DFT results

Rh thermal ALD process CpRh(CO)2/H2O on Rh(211), doses: 10 Pa for 2 s then 100 Pa for 10 s, with 5 s purges by a mean-field microkinetic model on rev-vdW-DF2 (worse than guessing on published processes) (remark: this model missed its lab check; every site acts as a step edge in the model; the precursor already loosens a ligand as it lands; the model has no sink for the precursor's carbon, so any that stays limits growth; no growth of Rh, with solid C favoured; that may be false, as this functional puts deposition too far uphill) -> net Rh growth per cycle (100 °C) 0.00 atoms/nm², net Rh growth per cycle (200 °C) 0.00 atoms/nm²